w-aluminum nitride, Cr_i migration, path: the lowest for long-range travel within one plane, charge 0
functional: DFT (r2SCAN)
remark: a change of spin could lower the barrier; the supercell may bias an open shell's anisotropy; it may have changed its form; not checked against measurements
E_m at -2% biaxial (001) in-plane strain: 0.873 eV

4H-silicon carbide, Ge_i migration, path: the lowest for long-range travel within one plane, charge 0
functional: DFT (r2SCAN)
remark: a rival form or path lies close; it may have changed its form; not checked against measurements
E_m at -2% biaxial (001) in-plane strain: 1.287 eV